At the HSE06 level, palmierite-type Ba3Nb2O8 (space group R-3m) (-1.6% biaxial strain in the (0001) plane) shows a calculated band gap of 6.18 eV.

At the HSE06 level, alpha-calcium fluoride (initial space group: Immm) shows a calculated band gap of 9.34 eV. Measurements on it find a band gap of 12.2 eV (fluorite, low temperature).

At the MS0 level, HfAuCuAl (space group F-43m) shows a calculated band gap of 0.00 eV.

At the PBEsol+DMFT level, NiC2N2SeS (space group Cm) shows a calculated band gap of 2.47 eV.

According to HSE06, CaCu2SiSe4 (space group I-42m) has a calculated band gap of 2.30 eV.

According to PBEsol, AlInPBi (space group Pmm2) has a calculated band gap of 0.00 eV.

At the PBEsol level, BeZnSn2N4 (space group I-4) (in the BeZnGe2N4 lattice) shows a calculated band gap of 0.96 eV.

At the MS2 level, InAl4BP6 (space group P3m1) (on the lattice of InAl4BAs6) shows a calculated band gap of 0.69 eV.

According to MS2, rhombohedral tricalcium silicate (+1% axial strain in the [0001] direction) has a calculated band gap of 3.52 eV.

According to GW (G₀W₀@r2SCAN), ordered In0.5Al0.5Te (space group Cm) has a calculated band gap of 1.05 eV.

At the HSE06 level, Cd4HgS4Te (space group I-4m2) shows a calculated band gap of 1.09 eV.

According to PBEsol+D3(BJ), CH5NO2 (space group Pc) has a calculated band gap of 4.84 eV.

According to MGGAC, ordered In0.375Ga0.625Se0.625S0.375 (space group P3m1) (+1.5% (0001) biaxial strain) has a calculated band gap of 1.71 eV.

According to r2SCAN, AgBC4N4 (space group P-43m) (-3% uniaxial strain along [001], other dimensions held) has a calculated band gap of 4.51 eV.

At the B3PW91 level, ordered NaCaAs0.5P0.5 (space group P-4m2) shows a calculated band gap of 2.81 eV.

At the PBE0 level, ZnPbSn2P3Sb (space group P1) shows a calculated band gap of 1.09 eV.